DFT results

Within PET-OMAD-S (machine-learned potential), monoclinic ordered Co2Hf0.5Zr0.5Si2 (C2/m) (biaxial ε_∥ = +1%, (100) plane) is found to have an energy relative to the unstrained cell of 2.692 meV/atom and a mean in-plane stress, positive in tension of 3.216 GPa.